bare α-Al2O3(0001), C atom (in C3H9Si; bonded to 3 H and Si; C-Si 1.85 Å; one of 2 alike) of the adsorbed product of the step SiMe3Cl → SiMe3* + Cl*, coverage 0.73 per nm² | PBEsol ΔSCF on r²SCAN+rVV10 geometries (remark: not checked against measurements; the product may have lower forms) | C 1s binding energy minus that of C bonded to 3 H and one Si in Si(CH3)3Cl gas: -1.76 eV
amorphous InGaZnO4 with 6.9 OH per nm², C atom (bonded to 3 H and N; one of 2 alike) of intact adsorbed SiH3(NMe2), coverage 0.86 per nm² | r²SCAN ΔSCF on r²SCAN+rVV10 geometries (remark: not checked against measurements; one small patch, and a learned potential made the glass; the surface is metastable, as it has a lower form; partly dissociated, with a bond stretched by over 18%) | core-level C 1s binding-energy shift (relative to C bonded to 3 H and N in gaseous SiH3(NMe2)): -1.04 eV | initial-state part of the C 1s shift (relative to C bonded to 3 H and N in gaseous SiH3(NMe2)): 0.09 eV | final-state (screening) part of the C 1s shift (relative to C bonded to 3 H and N in gaseous SiH3(NMe2)): -1.13 eV
dried amorphous SiO2, with strained, exposed Si and 1.4 free OH per nm², C atom (bonded to 3 H and N; one of 2 alike) of intact adsorbed 1,3-dimethylimidazol-2-ylidene, coverage 0.69 per nm² | r²SCAN ΔSCF on r²SCAN+rVV10 geometries (remark: not checked against measurements; one small patch, and a learned potential made the glass; the surface is metastable, as it has a lower form) | core-level C 1s binding-energy shift (relative to C bonded to 3 H and N in gaseous IMe): 0.56 eV | initial-state part of the C 1s shift (relative to C bonded to 3 H and N in gaseous IMe): 1.32 eV | final-state (screening) part of the C 1s shift (relative to C bonded to 3 H and N in gaseous IMe): -0.76 eV
4H-SiC (space group P63mc, No. 186), complex of Si-site As and the C self-interstitial, 4H polytype, charge -1, on the Si site with 4 C at 1.89 to 1.90 Å, atom: C with 1 C at 1.46 Å, 1 As at 1.74 Å and 2 Si at 1.94 to 1.96 Å, part of the defect | HSE06 ΔSCF on r²SCAN geometries (remark: such values missed their lab check) | C 1s core-level shift with respect to the site-averaged pristine bulk value: -1.46 eV
monoclinic ZrO2 (space group P21/c), C on O's site next to interstitial H, charge +1, on the O site with 3 Zr at 2.05 to 2.16 Å, atom: C with 1 H at 1.09 Å, 1 O at 1.50 Å and 3 Zr at 2.20 to 2.83 Å, part of the defect | r²SCAN ΔSCF (remark: such values missed their lab check; less sure, as charge may have moved towards the hole) | ΔE_B(C 1s) relative to C_i (q = +4): -8.51 eV | final-state contribution to the C 1s core-level shift relative to interstitial C in charge state +4: -1.01 eV
bare Ir(111), C atom (bonded to H, 2 C and Ru, and to Ir of the surface) of intact adsorbed Ru(EtCp)2, coverage 0.98 per nm² | r²SCAN ΔSCF on r²SCAN+rVV10 geometries (remark: not checked against measurements; partly dissociated, with a bond stretched by over 18%; at best metastable, as a reacted form is lower) | shift in carbon 1s binding energy from that of carbon bonded to H, 2 C and Ru in gaseous bis(ethylcyclopentadienyl)ruthenium, 1.43, 1.43 and 2.18 Å from its non-hydrogen neighbors, once the adsorbate-free surface's work function is added: 0.73 eV | initial-state part of the C 1s shift (relative to C bonded to H, 2 C and Ru in gaseous Ru(EtCp)2, 1.43, 1.43 and 2.18 Å from its heavy neighbours, after adding the adsorbate-free surface's work function): 2.87 eV | final-state (screening) part of the C 1s shift (relative to C bonded to H, 2 C and Ru in gaseous Ru(EtCp)2, 1.43, 1.43 and 2.18 Å from its heavy neighbours, after adding the adsorbate-free surface's work function): -2.14 eV
bare Rh(111), C atom (bonded to H, O and 2 C) of intact adsorbed AlMe2(OiPr), coverage 1.01 per nm² | r²SCAN ΔSCF on r²SCAN+rVV10 geometries (remark: not checked against measurements; partly dissociated, with a bond stretched by over 18%; at best metastable, as a reacted form is lower) | core-level C 1s binding-energy shift (relative to C bonded to H, O and 2 C in gaseous AlMe2(OiPr), after adding the adsorbate-free surface's work function): -0.82 eV | initial-state part of the C 1s shift (relative to C bonded to H, O and 2 C in gaseous AlMe2(OiPr), after adding the adsorbate-free surface's work function): 1.36 eV | final-state (screening) part of the C 1s shift (relative to C bonded to H, O and 2 C in gaseous AlMe2(OiPr), after adding the adsorbate-free surface's work function): -2.18 eV
clean RuAl(110), C atom (bonded to H, 2 C and Ni; one of 2 alike) of intact adsorbed NiCp2, θ = 1.00 nm⁻² | r²SCAN ΔSCF on r²SCAN+rVV10 geometries (remark: not checked against measurements; partly dissociated, with a bond stretched by over 18%) | C 1s chemical shift from carbon bonded to 4 H in the free CH4 molecule, vacuum-referenced by adding the adsorbate-free surface's work function: -2.19 eV | initial-state C 1s CLS vs C bonded to 4 H in CH4(g), after adding Φ of the adsorbate-free surface: 1.82 eV | C 1s binding-energy shift due to final-state effects, relative to carbon bonded to 4 hydrogen atoms in gaseous CH4, after adding the work function of the surface without adsorbates: -4.01 eV